First-principles data

an ordinary near-interface As–As bond in Al$_{2}$O$_{3}$/In$_{0.5}$Ga$_{0.5}$As(001) (As-terminated substrate) (1.2 Å into the In0.5Ga0.5As from interface 1, the upper As-terminated (001) face of In0.5Ga0.5As against Al2O3, at a site bonded to 1 As + 1 Ga + 1 In) was studied in TASK (remark: one site in one model; one charge is only metastable; the same calculation in HSE06 missed its lab check), where its thermodynamic charge transition level ε(+2/+1) referenced to the In$_{0.5}$Ga$_{0.5}$As valence band maximum equals -0.32 eV and its thermodynamic charge transition level ε(+1/0) referenced to the In$_{0.5}$Ga$_{0.5}$As valence band maximum equals -0.20 eV.